Calculated properties

ZnHg3P8 (space group C2/m) by HSE06+D3(BJ) -> computed band gap 0.00 eV
MoAg (space group Pmma) by WC -> computed band gap 0.00 eV
Nb2WSi3C6 (space group P3m1) by hybrid DFT (HSE06) -> computed band gap 0.00 eV
Pd3Cu3Au2 (space group Cmmm), -1% biaxial strain in the (001) plane by hybrid DFT (HSE06) -> computed band gap 0.00 eV